DFT results

δ-Pd2Al3, (10-10)-oriented surface, t_film = 14.6 Å by PET-OMat-S (machine-learned potential) => surface energy σ 1.65 J m⁻²
RhNiSi4 [R-3m], (11-20)-oriented surface, t_film = 7.8 Å by HSE06 (remark: doubtful: it includes the strain energy of another functional's geometry) => surface energy σ 1.39 J m⁻²
W2B3 [Imm2], (100)-oriented surface, t_film = 9.1 Å by N12 (remark: doubtful: it includes the strain energy of another functional's geometry) => surface energy σ 3.87 J m⁻²
CaTiIr2Ge [I-4m2], (100)-oriented surface, t_film = 8.1 Å by PBEsol => surface energy σ 1.53 J m⁻²